First-principles data

We ran r2SCAN+rVV10 on the band of the bend of OH bonded to Si (mixed with the Si-O stretch of OH bonded to Si; motion of the slab's own bonds; the higher in wavenumber of 2 such; 2 modes per cell) at the reacting site before the step Al-O-H* + HfCl4 → Al-O-HfCl3* + HCl (earlier: AlMe3 monomer binds at O-H and loses Me as CH4, then H2O replaces the grafted group's Me with OH, releasing CH4 (twice)) on (101) surface of α-cristobalite SiO2 with 4.9 Q³ silanols/nm² (1.6 nm² cell) (remark: not checked against measurements) and found that its IR intensity per cell with the field normal to the surface is 7.3 km/mol.